| Formula | Symmetry | Functional | Remark | Mixing enthalpy with respect to P4/mmm Rb2MgMnF6 and P4/mmm Cs2MgMnF6 [meV/atom] |
|---|---|---|---|---|
| orthorhombic CsRbMgMnF6 | Pmmm | hybrid DFT (HSE06) | doubtful: it includes the strain energy of another functional's geometry | 1.617 |